Simulation summary

Task: estimate the PBEsol result for Ba3OS4Si (space group R3m).
Answer: compression modulus 44 GPa

Task: estimate the HSE06 result for La2NNi2O3 (space group Fmmm).
Answer: atomic volume 13.1 Å³/atom